Computed values

Sn at the (10-12)[1-210] symmetric tilt grain boundary in hcp Ru (substituting for Ru, 2.92 solute atoms per nm²) was studied in r²SCAN + Landauer transport (remark: this method missed its lab check on pure metals' clean boundaries; may not be converged), where its specific resistance added to the clean boundary's equals 0.105 fΩ m², its specific resistance equals 0.649 fΩ m², its mean electron reflection probability equals 53.0 % and its Landauer conductance per area equals 0.8171 ×10¹⁵ S/m².